Calculated properties

Formula  Symmetry  System  Method  Remark  Result
dhcp Co(0001) slab  -  film thickness 13.9 Å  GGA-PBEsol  -  DOS within ~0.2 eV of EF 0.871 states/eV per atom; spin polarization near EF -63.42 %; highest spin magnetic moment among all atomic sites 1.666 μ_B
Mo2 Re1 S8 W1  Pm  two-dimensional (2D) nanosheet, 1L  PBE+D3(BJ)  -  DOS within ~0.2 eV of EF 0.536 states/eV per atom
C49 TiSi2  Cmcm  (001) surface, 5.3 Å film  GGA-PBEsol  -  DOS within ~0.2 eV of EF 0.452 states/eV per atom
CSi7  R3m  (11-20) surface, 7.3 Å film  LDA  -  DOS within ~0.2 eV of EF 0.233 states/eV per atom
Mo1 Si6 Ta1 W1(1 0 0) slab  Fmm2  film thickness 9.1 Å  r²SCAN  -  DOS within ~0.2 eV of EF 0.525 states/eV per atom
L12 Pd3Au  Pm-3m  (111) surface, 4.5 Å film  GGA-PBE  -  DOS within ~0.2 eV of EF 1.605 states/eV per atom
alpha-MoSi2  I4/mmm  (001) surface, 3.9 Å film  LDA  -  DOS within ~0.2 eV of EF 1.124 states/eV per atom
WC-type TaC  P-6m2  -  r²SCAN+SOC  -  DOS within ~0.2 eV of EF 0.742 states/eV per atom; Fermi velocity averaged over the Fermi surface 3.920 10⁵ m/s
Cr1 Mo1 Si2  P2_1  -  GGA-PBE  -  DOS within ~0.2 eV of EF 0.777 states/eV per atom; spin polarization near EF 14.35 %; highest spin magnetic moment among all atomic sites 1.060 μ_B
body-centered cubic Nb(0 0 1) slab  -  film thickness 14.7 Å  GGA-PBEsol  -  DOS within ~0.2 eV of EF 1.157 states/eV per atom
Heusler Ni2MnSn  Fm-3m  (110) surface, 4.3 Å film  GGA-PBE  -  DOS within ~0.2 eV of EF 0.741 states/eV per atom; spin polarization near EF -16.55 %; highest spin magnetic moment among all atomic sites 3.792 μ_B
WC-type MoN  P-6m2  (11-20) surface, 5.7 Å film  GGA-PBE  -  DOS within ~0.2 eV of EF 0.477 states/eV per atom
PdSn  Pnma  (100) surface, 6.1 Å film  r²SCAN  doubtful  DOS within ~0.2 eV of EF 0.550 states/eV per atom
B2 AuZn  Pm-3m  (110) surface, 11.2 Å film  GGA-PBE  -  DOS within ~0.2 eV of EF 0.262 states/eV per atom
Fe1 Mn1 S1 Se1(11-20) slab  R3m  film thickness 5.2 Å  GGA-PBEsol  -  DOS within ~0.2 eV of EF 0.770 states/eV per atom; spin polarization near EF -19.53 %; highest spin magnetic moment among all atomic sites 3.341 μ_B
Cr1 Hf1 N3 Nb1(11-20) slab  P3m1  film thickness 6.3 Å  r²SCAN  doubtful  DOS within ~0.2 eV of EF 0.664 states/eV per atom
TiO  P-62m  -  LDA  doubtful  DOS within ~0.2 eV of EF 0.140 states/eV per atom
epsilon-TiH2(1 0 1) slab  -  film thickness 5.1 Å  GGA-PBE  -  DOS within ~0.2 eV of EF 0.699 states/eV per atom
CrB-type CaSi  Cmcm  -  GGA-PBE  -  DOS within ~0.2 eV of EF 0.451 states/eV per atom
CaMnFeAs2  I-4m2  -  LDA  -  DOS within ~0.2 eV of EF 0.742 states/eV per atom; spin polarization near EF -44.97 %; highest spin magnetic moment among all atomic sites 2.074 μ_B
Fe3 Re1(0001) slab  P6_3/mmc  film thickness 8.1 Å  GGA-PBEsol  -  DOS within ~0.2 eV of EF 1.179 states/eV per atom; spin polarization near EF -1.20 %; highest spin magnetic moment among all atomic sites 1.710 μ_B
S2 Sn1 Ta1(11-20) slab  P6_3/mmc  film thickness 8.2 Å  GGA-PBEsol  -  DOS within ~0.2 eV of EF 0.372 states/eV per atom
HfTaC2  R-3m  (11-20) surface, 8.0 Å film  r²SCAN  -  DOS within ~0.2 eV of EF 0.252 states/eV per atom
CuAl7  Pmmm  (110) surface, 4.6 Å film  GGA-PBEsol  doubtful  DOS within ~0.2 eV of EF 0.451 states/eV per atom